We ran rev-vdW-DF2 on an ordered monolayer of the phosphonic acid C11H23O3P (R-PO(OH)2 → RPO3H* + ½ H2, R = undec-10-enyl) on bare (111)-oriented gold surface (3.92 molecules per square nanometre, with 2 in the computational cell) (remark: this kind of calculation missed its lab check; such changes were mostly too negative; without the herringbone reconstruction) and found that its WF shift vs. uncoated substrate is -0.62 eV.

We ran optB88-vdW on rev-vdW-DF2 geometries on an ordered monolayer of the thiol C12H10S (R-SH → RS* + H*, R = biphenyl-4-yl, H* on a surface anion) on pristine (110) surface of rutile TiO2 (2.61 molecules per square nanometre, with 1 in the computational cell) (remark: this kind of calculation missed its lab check; sensitive to the slab's thickness; such changes were mostly too negative) and found that its ΔΦ (vacuum level shift, no band bending) is -0.58 eV.